First-principles data

When Zn3Au5 [P4/mmm] is calculated with r2SCAN+D4, the electronic density of states near the Fermi level (within about 0.2 eV) is 0.226 states/eV per atom.

When TlAg7 [Fm-3m] is calculated with SCAN+rVV10 (remark: doubtful: the k-mesh, or the interpolation on it, may be too coarse), the electronic density of states near the Fermi level (within about 0.2 eV) is 0.205 states/eV per atom.

When Ca2Sn4BiSb3 [Pm] is calculated with BLYP, the electronic density of states near the Fermi level (within about 0.2 eV) is 0.376 states/eV per atom.

When Pt5W [Amm2] is calculated with PBEsol, the electronic density of states near the Fermi level (within about 0.2 eV) is 0.938 states/eV per atom.

When Ir6AgNi [P4/mmm] is calculated with optB88-vdW, the electronic density of states near the Fermi level (within about 0.2 eV) is 1.595 states/eV per atom, the spin polarization near the Fermi level is -16.31 % and the highest spin moment of any atom is 0.729 μ_B.

We ran HSE06 on Mo7Ta [Immm] and found that its electronic density of states near the Fermi level (within about 0.2 eV) is 0.410 states/eV per atom.

We ran MVS on Ta4HfC3N [Cm] (+1% uniaxial strain along [100]) and found that its electronic density of states near the Fermi level (within about 0.2 eV) is 0.404 states/eV per atom.

We ran r2SCAN on Bi2MgLa [I4/mmm] (remark: doubtful) and found that its electronic density of states near the Fermi level (within about 0.2 eV) is 0.430 states/eV per atom.

We ran rVV10 on PtSnZrSe6 [P3m1] (+3% biaxial strain in the (0001) plane, other dimensions held) and found that its electronic density of states near the Fermi level (within about 0.2 eV) is 0.162 states/eV per atom, its E_strain is 19.28 meV atom⁻¹ and its mean in-plane normal stress in the tension-positive convention is 3.842 GPa.

We ran r2SCAN on Sn4NiCuZrHf [Pmm2] and found that its electronic density of states near the Fermi level (within about 0.2 eV) is 0.514 states/eV per atom.

We ran PBEsol on Al4Co3Ru [P4/mmm] and found that its electronic density of states near the Fermi level (within about 0.2 eV) is 0.326 states/eV per atom.

When RhZr2 [I4/mmm] is calculated with WC, the electronic density of states near the Fermi level (within about 0.2 eV) is 0.811 states/eV per atom and the average Fermi velocity is 3.394 10⁵ m/s.

We ran HSE06 on Au2SnSb [P4/mmm] and found that its electronic density of states near the Fermi level (within about 0.2 eV) is 0.381 states/eV per atom and its average Fermi velocity is 12.61 10⁵ m/s.

We ran PBEsol on ZnRh7 [Fm-3m] (remark: doubtful) and found that its electronic density of states near the Fermi level (within about 0.2 eV) is 1.171 states/eV per atom.

We ran SCAN+rVV10 on RuN2 [Pnnm] and found that its electronic density of states near the Fermi level (within about 0.2 eV) is 0.347 states/eV per atom.

We ran r2SCAN+SOC on Pt2CoCr [P4/mmm] (+1.5% biaxial strain in the (001) plane) and found that its electronic density of states near the Fermi level (within about 0.2 eV) is 1.090 states/eV per atom, its highest spin moment of any atom is 2.962 μ_B and its largest magnitude of the atomic orbital moment μL is 0.067 μ_B.

When TiNbS2Se2 [R3m] (at 3 GPa) is calculated with mBEEF, the electronic density of states near the Fermi level (within about 0.2 eV) is 0.537 states/eV per atom.

When Ga3NbTa4 [I4/mmm] is calculated with LAK, the electronic density of states near the Fermi level (within about 0.2 eV) is 0.463 states/eV per atom.

When Au2HgSiSe3Te [Cm] (on the lattice of Ag2HgSiSe3Te) is calculated with rMS-RPBEl, the electronic density of states near the Fermi level (within about 0.2 eV) is 0.051 states/eV per atom.

When PtMn3 [Pm-3n] is calculated with r2SCAN, the electronic density of states near the Fermi level (within about 0.2 eV) is 0.656 states/eV per atom, the spin polarization near the Fermi level is -53.36 %, the modulus of rigidity (Hill average) is 48.73 GPa, the modulus of elasticity (Hill average) is 128.2 GPa, the elastic modulus C11 is 222.2 GPa and the elastic modulus C12 is 62.94 GPa.

We ran r2SCAN on In4Ag3 [R-3m] (remark: doubtful: the k-mesh, or the interpolation on it, may be too coarse) and found that its electronic density of states near the Fermi level (within about 0.2 eV) is 0.333 states/eV per atom.

We ran HSE12s on Sn2Cu [Fm-3m] (on the lattice of IrSn2) (remark: doubtful) and found that its electronic density of states near the Fermi level (within about 0.2 eV) is 0.410 states/eV per atom and its average Fermi velocity is 12.55 10⁵ m/s.

When Ir3Si [I4/mcm] (+4.5% biaxial strain in the (001) plane, other dimensions held) is calculated with MS1, the electronic density of states near the Fermi level (within about 0.2 eV) is 0.712 states/eV per atom, the E_strain is 112.5 meV atom⁻¹ and the mean in-plane normal stress in the tension-positive convention is 26.23 GPa.

We ran TASK on HfZrRuNi [P4mm] and found that its electronic density of states near the Fermi level (within about 0.2 eV) is 0.640 states/eV per atom and its average Fermi velocity is 4.284 10⁵ m/s.